Task: estimate the DFT (r2SCAN) result for Rh₂CuAl (P2/m).
Answer: Rh-site bond length averaged over the 12 nearest neighbours 2.660 angstrom

Q: What does DFT-PBEsol give for Sb2S2Te (I4/mmm)?
A: The density of states N(E) averaged over approximately EF ± 0.2 eV is 0.247 states/eV per atom.

Q: What does DFT (r2SCAN) give for AuCoO2 (R-3m)?
A: The mean atomic volume is 11.0 Å^3/atom.

Q: What does DFT (r2SCAN) give for MoPt5Cu4 (P4/mmm) (+2% biaxial strain in the (001) plane)?
A: The density of states N(E) averaged over approximately EF ± 0.2 eV is 0.708 states/eV per atom, the strain-induced change in total energy is 6.244 meV per atom and the direction-averaged in-plane stress σip (positive for tension) is 3.139 GPa.

Task: estimate the DFT (r2SCAN) result for Pb₂TiTaO₆ (P4/mmm).
Answer: density ρ 9.508 g/cm3, average nearest-neighbor distance 2.140 angstrom, unit-cell parameter a 4.004 angstrom, c-axis lattice parameter 8.051 angstrom and Ta-site bond length averaged over the 6 nearest neighbours 1.999 angstrom

Q: What does DFT (r2SCAN) give for Ca₂RhZnO₆ (C2/m) (under 2.5 GPa)?
A: The magnetization M is 0.30 Bohr magnetons per atom.

Q: What does DFT-PBEsol give for Y₃TlC (Pm3̄m) (in the Sc₃TlC lattice)?
A: The bulk elastic modulus is 183 GPa.

Task: estimate the DFT (r2SCAN) result for Ni5AgIn9 (P31m) (-1% biaxial strain in the (0001) plane).
Answer: unit-cell parameter a 7.593 angstrom, c-axis lattice parameter 5.419 angstrom, density ρ 8.805 g/cm3, average nearest-neighbor distance 2.645 angstrom, shortest In–neighbor distance in the first coordination shell 2.589 angstrom and maximum first-shell bond length around indium 3.316 angstrom

Q: What does DFT-PBEsol give for Zn₄AlGaO₇ (P6₃/mmc) (under biaxial strain of +1.5% in the (0001) plane)?
A: The strain-induced change in total energy is 4.349 meV per atom and the direction-averaged in-plane stress σip (positive for tension) is 4.397 GPa.

Q: What does DFT-PBEsol give for SiSe₂ (P2₁/c) (-3% axial strain in the [010] direction)?
A: The strain-induced change in total energy is 1.179 meV per atom and the uniaxial tensile stress (negative in compression) is -0.477 GPa.

Q: What does rVV10 give for FeV₂TeS₅ (Cm)?
A: The mean atomic volume is 19.2 Å^3/atom.

Task: estimate the r2SCAN+rVV10 result for SnTe₃ (Cmcm).
Answer: mean atomic volume 31.8 Å^3/atom

Q: What does SOGGA11 give for CdHgSi₂P₄ (I4̄) (remark: doubtful: it includes the strain energy of another functional's geometry)?
A: The formation energy per atom is -0.13 eV atom⁻¹.

Q: What does SCAN give for Ag₃P₁₁ (Cm) (-4.5% (001) biaxial strain, out-of-plane dimension fixed)?
A: The computed lowest direct band-gap energy E_dir is 1.365 eV.

Q: What does hybrid DFT (HSE06) give for La₃Hg₂Sn₄ (C2/m)?
A: The computed E_gap is 0.00 eV.

Q: What does PBEsol0 give for BaTiS₄ (C2/c)?
A: The computed E_gap is 3.00 eV.

Task: estimate the CHGNet 0.3.0 (machine-learned potential) result for Ti3Co2PtSi3 (Cm).
Answer: mean atomic volume 15.0 Å^3/atom

Q: What does WC give for Ni₂V₂Si₃Ge (P4mm)?
A: The density of states N(E) averaged over approximately EF ± 0.2 eV is 0.683 states/eV per atom.

Task: estimate the DFT (r2SCAN) result for Ca₃In₂O₆ (I4/mmm) (under 6 GPa).
Answer: median energy of optical transitions 8.143 eV

Q: What does hybrid DFT (HSE06) give for MnCo₅Tl₆ (Cmmm) (under biaxial strain of -1% in the (001) plane)?
A: The mean atomic volume is 20.2 Å^3/atom.

Task: estimate the PET-OMAD-S (machine-learned potential) result for ScAuCd (P4/mmm).
Answer: formation energy per atom -0.53 eV atom⁻¹

Q: What does HSE06+D3(BJ) give for C₅H₁₆N₂O₁₀P₂ (P1̄) (under 1 GPa) (remark: doubtful)?
A: The directionally averaged hole effective mass (harmonic mean) is 5.712 m0.

Q: What does PET-OMat-S (machine-learned potential) give for VGe (P2₁3)?
A: The bulk elastic modulus is 149 GPa.

Task: estimate the rMS-RPBEl result for ScHf₃C₂Te₂ (P6̄m2).
Answer: density of states N(E) averaged over approximately EF ± 0.4 eV 0.317 states/eV per atom